Computed values

We ran r²SCAN on CuPaS3Tl [Cmcm, #63] and found that its 5f-projected electron count per Pa site in the occupied bands is 1.9, its protactinium 5f band centre (filled states only, valence band top at zero) is -1.25 eV, its 3p-projected electron count per S site in the occupied bands is 4.6 and its sulfur 3p band centre (filled states only, valence band top at zero) is -4.00 eV.
When AsBa6I3Se2 [C2/m, #12] is calculated with r2SCAN+rVV10, the 4p-projected electron count per Se site in the occupied bands is 5.4, the centroid of the occupied Se 4p PDOS (EF = 0) is -3.86 eV, the 5p-projected electron count per I site in the occupied bands is 5.7 and the centroid of the occupied I 5p PDOS (EF = 0) is -5.53 eV.
We ran r²SCAN on CoIn [P6/mmm, #191] and found that its 3d-projected electron count per Co site in the occupied bands is 7.8, its centroid of the occupied Co 3d PDOS (EF = 0) is -2.59 eV, its 5s-projected electron count per In site in the occupied bands is 1.2, its centroid of the occupied In 5s PDOS (EF = 0) is -5.89 eV, its 5p-projected electron count per In site in the occupied bands is 2.2 and its centroid of the occupied In 5p PDOS (EF = 0) is -3.39 eV.
We ran r²SCAN on La2PdPt3Si4 [P-4m2, #115] and found that its 5d-projected electron count per Pt site in the occupied bands is 8.9, its centroid of the occupied Pt 5d PDOS (EF = 0) is -4.31 eV, its 3p-projected electron count per Si site in the occupied bands is 2.8 and its centroid of the occupied Si 3p PDOS (EF = 0) is -3.78 eV.
We ran r²SCAN on Ba8Ni3Si43 [R32] and found that its 5p-projected electron count per Ba site in the occupied bands is 5.9, its centroid of the occupied Ba 5p PDOS (EF = 0) is -14.44 eV, its 3d-projected electron count per Ni site in the occupied bands is 9.0, its centroid of the occupied Ni 3d PDOS (EF = 0) is -2.27 eV, its 3p-projected electron count per Si site in the occupied bands is 3.0 and its centroid of the occupied Si 3p PDOS (EF = 0) is -4.31 eV.
We ran r²SCAN on CoGe3Zr [Pbcm, #57] and found that its 4d-projected electron count per Zr site in the occupied bands is 3.2, its centroid of the occupied Zr 4d PDOS (EF = 0) is -2.41 eV, its 3d-projected electron count per Co site in the occupied bands is 8.0, its centroid of the occupied Co 3d PDOS (EF = 0) is -1.96 eV, its 4s-projected electron count per Ge site in the occupied bands is 1.4 and its centroid of the occupied Ge 4s PDOS (EF = 0) is -8.63 eV.
We ran r²SCAN on C2Hf3Se2Zr [P3m1, #156] and found that its 5d-projected electron count per Hf site in the occupied bands is 3.0, its 4d-projected electron count per Zr site in the occupied bands is 3.0, its centroid of the occupied Zr 4d PDOS (EF = 0) is -3.50 eV, its 2p-projected electron count per C site in the occupied bands is 3.4, its centroid of the occupied C 2p PDOS (EF = 0) is -3.93 eV and its 4p-projected electron count per Se site in the occupied bands is 4.5.
When lithium gallosilicate bromide sodalite (BrGa3Li4O12Si3) is calculated with r²SCAN, the 4s-projected electron count per Ga site in the occupied bands is 0.5, the gallium 4s band centre (filled states only, valence band top at zero) is -6.18 eV, the 4p-projected electron count per Ga site in the occupied bands is 0.8, the gallium 4p band centre (filled states only, valence band top at zero) is -3.79 eV, the 3p-projected electron count per Si site in the occupied bands is 0.9 and the silicon 3p band centre (filled states only, valence band top at zero) is -4.00 eV.
When B3ScV [Cmcm, #63] is calculated with r²SCAN, the 3d-projected electron count per Sc site in the occupied bands is 1.9, the centroid of the occupied Sc 3d PDOS (EF = 0) is -2.91 eV, the 3d-projected electron count per V site in the occupied bands is 3.8, the centroid of the occupied V 3d PDOS (EF = 0) is -2.02 eV, the 2p-projected electron count per B site in the occupied bands is 2.6 and the centroid of the occupied B 2p PDOS (EF = 0) is -3.85 eV.
When Al2La [P6/mmm, #191] is calculated with r²SCAN, the 5d-projected electron count per La site in the occupied bands is 2.1, the centroid of the occupied La 5d PDOS (EF = 0) is -1.46 eV, the 4f-projected electron count per La site in the occupied bands is 0.1, the centroid of the occupied La 4f PDOS (EF = 0) is -1.32 eV, the 3p-projected electron count per Al site in the occupied bands is 2.3 and the centroid of the occupied Al 3p PDOS (EF = 0) is -1.98 eV.
We ran r²SCAN on Ta2Ir2SnGe [Pm] and found that its 5p-projected electron count per Sn site in the occupied bands is 3.0, its tin 5p band centre (filled states only, valence band top at zero) is -3.11 eV, its 4s-projected electron count per Ge site in the occupied bands is 1.4, its germanium 4s band centre (filled states only, valence band top at zero) is -8.88 eV, its 4p-projected electron count per Ge site in the occupied bands is 3.0 and its germanium 4p band centre (filled states only, valence band top at zero) is -3.16 eV.
We ran r²SCAN on La2Cu7Zn3 [P2/m] and found that its 5d-projected electron count per La site in the occupied bands is 2.7, its centroid of the occupied La 5d PDOS (EF = 0) is -2.30 eV, its 4f-projected electron count per La site in the occupied bands is 0.2, its centroid of the occupied La 4f PDOS (EF = 0) is -2.22 eV, its 3d-projected electron count per Cu site in the occupied bands is 9.8 and its centroid of the occupied Cu 3d PDOS (EF = 0) is -3.08 eV.